Simulation summary

Ti3RuZn2 (space group P4/mmm) was studied in PBEsol, where its average DOS within approximately ±0.4 eV of the Fermi level equals 0.616 states/eV per atom.
Within MACE-MPA-0 (machine-learned potential), SrMgS2 (space group Pmmn) is found to have a wavenumber of the lowest-lying optical phonon at the Brillouin zone centre (negative if imaginary) of 61.02 cm⁻¹.